formula & symmetry & theory & highest mode slope [cm-1/GPa] & highest mode Gruneisen parameter & least Gruneisen parameter of modes from 50 cm-1 & bulk modulus [GPa] & expt. \\
\hline
α-CuInSe2 & - & r²SCAN & 5.8 & 1.69 & -1.6 & 61 & bulk modulus = 62 GPa (chalcopyrite) \\
ZnSc2S4 thiospinel & - & r²SCAN & 7.5 & 1.63 & -0.6 & 82 & - \\
Ti6C3N2 & C2/m, monoclinic & r²SCAN & 2.4 & 0.74 & 0.74 & 227 & - \\
V5Se4 & C2/m, monoclinic & r²SCAN & 4.8 & 0.93 & 0.6 & 60 & - \\
CaZn5 & P6/mmm & r²SCAN & 5.9 & 1.81 & 0.5 & 73 & - \\
MnCo6Al5 & Cmmm, orthorhombic & r²SCAN & 3.5 & 1.52 & 1.46 & 178 & - \\
MnIn2F6 & P-1, triclinic & r²SCAN+U & 2.6 & 0.30 & -1.2 & 54 & - \\
anti-K2NiF4-type Sr4P2O & - & r²SCAN+rVV10 & 12.4 & 1.80 & -0.1 & 56 & - \\
Ge3Sb2O9 & P6_3/m, hexagonal & r²SCAN+rVV10 & 5.1 & 0.24 & -1.7 & 44 & - \\
pyrite-type CuTe2 & - & r²SCAN & -1.2 & -0.40 & -0.4 & 54 & - \\
TaNiGa & F-43m, cubic & r²SCAN & 2.5 & 1.65 & 1.65 & 183 & - \\
VNiSi & Pnma, orthorhombic & r²SCAN & 4.1 & 1.58 & -0.4 & 169 & - \\
LaCrO4 & I41/amd & r²SCAN+U & 6.2 & 0.77 & -9.5 & 109 & - \\
FeB-type HfSi & Pnma & r²SCAN & 5.0 & 1.92 & 1.1 & 159 & - \\
InCl & Cmcm & r²SCAN+rVV10 & 8.0 & 1.10 & -0.1 & 20 & - \\
BaMg2Sb2 & P-3m1, trigonal & r²SCAN+rVV10 & 5.2 & 0.87 & 0.87 & 41 & - \\